cubic diamond (C), Co_C, charge -2, spin 3/2, about Td symmetry, nucleus: C with 4 C at 1.54 Å, 3.56 Å from the atom with the most spin, mean of 6 alike / r²SCAN on HSE06 geometries / net spin within the atom's Voronoi cell -0.001 electrons
zincblende GaP, Hg_Ga, charge 0, spin 1/2, about Cs symmetry, nucleus: Hg with 4 P at 2.47 to 2.54 Å, part of the defect, 2.54 Å from the atom with the most spin / r²SCAN on HSE06 geometries (remark: probably depends on the cell's size; sensitive to the k-mesh) / net spin within the atom's Voronoi cell 0.044 electrons
orthorhombic HfO2 [Pca21], nearest-neighbor C_O–H_i pair, charge 0, spin 1/2, on the O site with 3 Hf at a mean 2.10 Å, about C1 symmetry, nucleus: Hf with 6 O at 2.05 to 2.27 Å and 1 C at 2.27 Å, 2.27 Å from the atom with the most spin / DD-PBE0 on HSE06 geometries (remark: this charge is never the stable one; the electron may be partly the host's own) / net spin within the atom's Voronoi cell 0.037 electrons
diamond cubic Si [Fd-3m], nearest-neighbor Au_Si–Te_Si pair, charge +1, spin 1, about C3v symmetry, nucleus: Si with 3 Si at 2.32 to 2.34 Å and 1 Au at 2.40 Å, 2.4 Å from the atom with the most spin, mean of 3 alike / DD-PBE0 on HSE06 geometries (remark: the ground state is unsure) / net spin within the atom's Voronoi cell 0.236 electrons
3C-SiC [F-43m], Cu_Si, 3C polytype, charge -1, spin 1, about C3v symmetry, nucleus: Si with 4 C at 1.86 to 1.90 Å, 3.06 Å from the atom with the most spin, mean of 6 alike / PBEsol on HSE06 geometries / net spin within the atom's Voronoi cell 0.017 electrons
zincblende Si0.5Ge0.5, Pd_Si, an ordered alloy, charge -1, spin 1/2, about C1 symmetry, nucleus: Ge with 4 Si at 2.40 Å, 5.96 Å from the atom with the most spin / DD-PBE0 on HSE06 geometries (remark: not the lowest state that a search found; the ground state is unsure; sensitive to the k-mesh) / net spin within the atom's Voronoi cell 0.028 electrons
zinc-blende GaAs [F-43m], B on Ga's site next to a vacancy of Ga, charge 0, spin 3/2, about Cs symmetry, nucleus: As with 4 Ga at 2.45 to 2.47 Å, 7.27 Å from the atom with the most spin, mean of 2 alike / r²SCAN on HSE06 geometries (remark: the ground state is unsure) / net spin within the atom's Voronoi cell 0.043 electrons
monoclinic ZrO2 [P21/c], Nb on Zr's site next to interstitial F, charge -2, spin 1, about C1 symmetry, nucleus: Zr with 7 O at 2.08 to 2.25 Å, 3.51 Å from the atom with the most spin / PBEsol on HSE06 geometries / net spin within the atom's Voronoi cell 0.014 electrons